Calculated properties

| Crystal | System | Theory | Remark | Result |
|---|---|---|---|---|
| near-interface In_Al in an a-Al$_{2}$O$_{3}$/a-InGaZn$_{4}$O$_{7}$ stack | interface 1, depth 0.9 Å into a-Al$_{2}$O$_{3}$, 4 oxygen neighbors | HISS | one site in one model; the glass itself may hold the carrier; not converged with the cell's size; the same calculation in HSE06 missed its lab check | thermodynamic transition level ε(+1/0) relative to the valence band maximum of amorphous InGaZn$_{4}$O$_{7}$ 0.94 eV |
| O_i near the a-HfO$_{2}$/a-InGaZn$_{4}$O$_{7}$ interface | 2.8 Å into the amorphous InGaZn4O7 from interface 1, bonded to 1 In + 1 O + 1 Zn at charge +1, bonded to 1 Ga + 3 Zn at charge -2 | HSE06 hybrid DFT | one site in one model; the glass itself may hold the carrier; its depth differs with its charge; this method missed its lab check | thermodynamic transition level ε(0/-2) relative to the valence band maximum of amorphous InGaZn$_{4}$O$_{7}$ 1.93 eV; trap depth below the conduction band of amorphous InGaZn$_{4}$O$_{7}$, 0/-2 transition 0.54 eV; thermodynamic transition level ε(0/-2) relative to the valence band maximum of amorphous HfO$_{2}$ 1.63 eV; trap depth below the conduction band of amorphous HfO$_{2}$, 0/-2 transition 3.92 eV |